Computed values

At the LDA level, NbHfC₂ (P4/mmm, tetragonal) shows a density of states within about 0.2 eV of the Fermi level of 0.306 states/eV per atom and a mean Fermi velocity of 6.930 10⁵ m/s. At the r2SCAN level, NiFeMn₂ (P4/mmm, tetragonal) shows a density of states within about 0.2 eV of the Fermi level of 0.496 states/eV per atom, a mean Fermi velocity of 2.551 10⁵ m/s, a spin polarisation near the Fermi level of 67.61 % and a largest spin moment on one atom of 3.349 μB. At the WC level, the (101̄0) surface plane of hexagonal SnPt (14.3 Å thin film) shows a density of states within about 0.2 eV of the Fermi level of 0.441 states/eV per atom. According to PBEsol, the (110) surface plane of CdAg₂Li (Fm3̄m, cubic) (6.9 Å thin film) (remark: doubtful) has a density of states within about 0.2 eV of the Fermi level of 0.378 states/eV per atom. According to PBEsol, the (110) surface plane of L10 NiPd (3.8 Å thin film) has a density of states within about 0.2 eV of the Fermi level of 1.693 states/eV per atom, a spin polarisation near the Fermi level of -71.94 % and a largest spin moment on one atom of 0.913 μB. At the RPBE level, a (101̄1) slab of Sb (~11 Å thick, outermost Sb replaced by Bi) (remark: doubtful: a label or description may not fit the structure that was computed) shows a density of states within about 0.2 eV of the Fermi level of 0.105 states/eV per atom. At the PBE level, the (001) surface of PdSn4 (Ccce) (9.8 Å film) shows a density of states within about 0.2 eV of the Fermi level of 0.598 states/eV per atom. At the PBEsol level, the (110) surface of RuCoAl2 (P4/mmm) (10.3 Å film) shows a density of states within about 0.2 eV of the Fermi level of 0.819 states/eV per atom. At the optB86b-vdW level, TiNiGeV (Pmn2₁, orthorhombic) shows a density of states within about 0.2 eV of the Fermi level of 1.060 states/eV per atom. At the LDA level, Pd4Se (P-421c) shows a density of states within about 0.2 eV of the Fermi level of 0.469 states/eV per atom. According to PBEsol, the (110) surface of CoNiCu (I4mm) (3.5 Å film) has a density of states within about 0.2 eV of the Fermi level of 1.119 states/eV per atom, a spin polarisation near the Fermi level of -67.31 % and a largest spin moment on one atom of 1.889 μB. According to PBEsol, MnP-type PdGe (Pnma) has a density of states within about 0.2 eV of the Fermi level of 0.279 states/eV per atom. According to PBEsol, the (100) surface plane of RuSc₃C₄ (Immm, orthorhombic) (6.6 Å thin film) has a density of states within about 0.2 eV of the Fermi level of 0.696 states/eV per atom. According to WC, fluorite-type CoSi₂ has a density of states within about 0.2 eV of the Fermi level of 0.330 states/eV per atom and a mean Fermi velocity of 7.737 10⁵ m/s. According to PBE, the (110) surface plane of Ru₂HfSc (P4/mmm, tetragonal) (4.6 Å thin film) has a density of states within about 0.2 eV of the Fermi level of 1.055 states/eV per atom. According to r2SCAN, ReTiSi (P6̄2m, hexagonal) has a density of states within about 0.2 eV of the Fermi level of 0.217 states/eV per atom. According to PBE, the (001) surface plane of rock-salt InN (Fm3̄m, cubic) (11.6 Å thin film) (remark: doubtful) has a density of states within about 0.2 eV of the Fermi level of 0.066 states/eV per atom. According to PBE, AlAgAu (R3m, rhombohedral) has a density of states within about 0.2 eV of the Fermi level of 0.253 states/eV per atom and a mean Fermi velocity of 10.54 10⁵ m/s. At the PBEsol level, the (110) surface plane of Hf₃C₂N (I4/mmm, tetragonal) (9.1 Å thin film) shows a density of states within about 0.2 eV of the Fermi level of 0.203 states/eV per atom. At the LDA level, the (001) surface plane of β-Sn (I4₁/amd, tetragonal) (11.1 Å thin film) (remark: doubtful) shows a density of states within about 0.2 eV of the Fermi level of 0.470 states/eV per atom. According to RPBE, the (11-20) surface of Co2Pd (P-3m1) (6.6 Å film) has a density of states within about 0.2 eV of the Fermi level of 1.051 states/eV per atom, a spin polarisation near the Fermi level of -68.53 % and a largest spin moment on one atom of 2.002 μB. At the PBEsol level, the (010) surface plane of NiPdSi₂ (Pmn2₁, orthorhombic) (10.7 Å thin film) shows a density of states within about 0.2 eV of the Fermi level of 0.328 states/eV per atom. According to PBE, the (100) surface plane of alpha-Pt₂Si (3.9 Å thin film) (remark: doubtful) has a density of states within about 0.2 eV of the Fermi level of 0.429 states/eV per atom. At the PBEsol level, the (010) surface of NiTi (P21/m) (6.0 Å film) shows a density of states within about 0.2 eV of the Fermi level of 1.354 states/eV per atom. According to r²SCAN+rVV10, orthorhombic Cu₂GeSe₃ has a density of states within about 0.2 eV of the Fermi level of 0.152 states/eV per atom. At the LDA level, the (11-20) surface of hcp Ag (P63/mmc) (7.3 Å film) (remark: doubtful) shows a density of states within about 0.2 eV of the Fermi level of 0.252 states/eV per atom. According to PBE, the (110) surface plane of PbYPS (P4/mmm, tetragonal) (11.6 Å thin film) (remark: doubtful) has a density of states within about 0.2 eV of the Fermi level of 0.073 states/eV per atom. At the PBE level, La2SbBi (R-3m) shows a density of states within about 0.2 eV of the Fermi level of 0.166 states/eV per atom and a mean Fermi velocity of 5.996 10⁵ m/s. According to rev-vdW-DF2, AgP₂VSe₆ (C2, monoclinic) (remark: doubtful: the cell's symmetry or starting geometry may have kept it from a lower structure) has a density of states within about 0.2 eV of the Fermi level of 0.495 states/eV per atom and a spin polarisation near the Fermi level of 99.93 %. At the PBE level, ordered Mg₀.₈Cd₀.₂Ag (P4/mmm, tetragonal) shows a density of states within about 0.2 eV of the Fermi level of 0.281 states/eV per atom. At the r2SCAN level, the (010) surface plane of MoHfAs₂ (Imm2, orthorhombic) (7.1 Å thin film) shows a density of states within about 0.2 eV of the Fermi level of 0.645 states/eV per atom. At the PBE+D3(BJ) level, the (110) surface plane of B2 ZnCu (10.3 Å thin film) shows a density of states within about 0.2 eV of the Fermi level of 0.304 states/eV per atom.